First-principles data

formula, symmetry, method, remark, result
ordered MnSe0.5S0.5, "P-6m2, No. 187", DFT-HSE06, -, calculated E_g (direct) 2.84 eV; crystallographic density D_x 4.86 g/cc
TlPrAg2Te3, R3m, DFT-HSE06, 4f levels left out, calculated band gap E_g 0.89 eV